Computed values

r2SCAN-D4//ωB97X-D3(BJ) run on the gas-phase ion-pair formation e⁻ + Ru(C6H6) → Ru⁻ + C6H6⁺ + e⁻ (remark: not checked against measurements; an atom's spin-orbit lowering may be too small) finished: thermochemical threshold energy at 0 K = 10.08 eV